DFT results

- α-cristobalite SiO₂(101) with a single-silanol density of 4.9 nm⁻², band of the Hf-O stretch of OH bonded to Hf (mixed with the Zr-O stretch of O bonded to Hf and Zr; one mode per cell) at the reacting site after the step Hf-O-H* + ZrCl4 → Hf-O-ZrCl3* + HCl (earlier: HfCl4 binds at O-H and loses Cl as HCl, then H2O replaces the grafted group's Cl with OH, releasing HCl (three times)), supercell cross-section 1.6 nm²: PBEsol (remark: not checked against measurements; the product may have lower forms; less sure, as it couples to atoms that were held) IR intensity per cell with the field normal to the surface 3.9 km/mol
- Si-H bond cleavage in Si(OSiH₃)₂(SiH₃)-H (cluster model of Si native oxide) by aqueous NH₂O⁻, with 3 extra explicit water molecules and 1 M etchant, via an associative route: ωB97M-V/C-PCM//B3LYP-D4 (remark: this method missed its lab check; no saddle was found, so a constrained structure stands in for it) G(TS1) − G(separated reactants) for Si–O formation at 25 °C 32.5 kJ/mol
- ligand-exchange pathway from ReF₆ + AlI₃ to ReF₅I + AlFI₂ in the gas phase: ωB97X-D3(BJ) length of the new rhenium–iodine bond in the first reaction product 2.56 Å, first-product Mayer bond order for the newly created Re–I bond 1.31, partial atomic charge (Hirshfeld) on Re in product 1 0.77 e, new Al–F bond length in the second product 1.64 Å, Mayer bond index for the Al-F bond formed in the second product 1.14, Hirshfeld (stockholder) charge on the second product's Al atom 0.50 e
- first transition state in the aqueous cleavage of the Si-O bond of Si(NH2)3-OSiH3 (a cluster model of silicon oxynitride) by HF with HCl, 3 further explicit waters, etchant at 1 mol/L, its parts already together, associative path; at this point: Si-F forms: B3LYP-D4/C-PCM r(Si–O_leaving) 1.607 Å, unsigned wavenumber of the imaginary mode 82 cm⁻¹, forming Si–F bond distance 2.648 Å, ∠(incoming group···central atom–leaving group) 169 deg
- amorphous 5:1:3 indium-gallium-zinc oxide, Ga atom (bonded to 4 O; 3.15 Å from the defect) at an O vacancy (charge +2; the missing O was bonded to 2 In and 2 Zn; nearest metals Zn at 1.8 Å, Zn at 2.0 Å, In at 2.4 Å, In at 2.4 Å and Ga at 3.1 Å): HSE06 on r²SCAN geometries (remark: such values missed their lab check; a learned potential made the glass; includes a lasting rearrangement of the glass) ⁷¹Ga quadrupole coupling C_Q (eQV_zz/h) 22.1 MHz
- the reaction Ni(EtCp)* → Ni(cyclo[C(CHCH3)CHCHCHCH])* + H* on Ni/Si-terminated NiSi(010) (axes b < a < c): RPBE//rev-vdW-DF2 (remark: this method puts whole depositions too far uphill; a bond is so stretched that an adsorbate may be little more than its pieces) ΔrE for separately adsorbed species -0.08 eV
- beta-Ga2O3 in C2/m, W on Ga's site, charge 0, spin 3/2, on the Ga site with 6 O at a mean 2.00 Å, about Cs symmetry, nucleus: Ga with 6 O at 1.92 to 2.08 Å, 3.1 Å from the atom with the most spin, mean of 2 alike: DD-PBE0 on HSE06 geometries ⁶⁹Ga nuclear quadrupole coupling eQV_zz/h -8.15 MHz, local spin population from Voronoi analysis 0.012 electrons
- sapphire (Al₂O₃), Zr_Al-Zn_Al associate, charge -1, spin 1/2, about C1 symmetry, nucleus: Al with 6 O at 1.85 to 2.01 Å, 3.52 Å from the atom with the most spin: PBEsol on HSE06 geometries quadrupole coupling constant CQ(²⁷Al) -5.56 MHz, local spin population from Voronoi analysis 0.005 electrons